[GGA-PBEsol] Bi1 Br6 Cs1 Mg1 (space group P-31c): mh* (harmonic average over directions) = 4.075 mₑ